| compound | system | theory | remark | result |
|---|---|---|---|---|
| Ru-on-Ru(0001) thermal ALD (Ru(cymene)(tmm) → H2O) | doses: 10 Pa for 2 s then 100 Pa for 10 s, with 5 s purges, cymene: p-cymene, tmm: trimethylenemethane | a mean-field microkinetic model on r2SCAN+rVV10//rev-vdW-DF2 (worse than guessing on published processes) | this model missed its lab check; the model has no sink for the precursor's carbon, so any that stays limits growth; no growth of Ru, with solid C favoured; that may be false, as this functional puts deposition too far uphill | net Ru growth per cycle (100 °C) 0.00 atoms/nm²; net Ru growth per cycle (200 °C) 0.00 atoms/nm² |
| thermal ALD of RuSi with [RuCl2(CO)3]2 as the first precursor and Si2H6 as the co-reactant on the Ru/Si-terminated (110) face of CsCl-structured RuSi | doses: 10 Pa for 2 s then 100 Pa for 10 s, with 5 s purges | a mean-field microkinetic model on r2SCAN+rVV10//rev-vdW-DF2 (worse than guessing on published processes) | this model missed its lab check; growth from the precursor alone may be false; the model has no sink for the precursor's carbon, so any that stays limits growth; some by-products' volatility is assumed; self-limited growth, off the film's composition; the amount may depend on the film's assumed reach | net Ru growth per cycle (300 °C) 14 atoms/nm²; net Si growth per cycle (300 °C) 22 atoms/nm² |